Simulation summary

| crystal | symmetry | theory | remark | theoretical band gap Eg [eV] |
|---|---|---|---|---|
| CaSmCuO3Cl | P4/nmm | r²SCAN+U | 4f levels left out | 1.21 |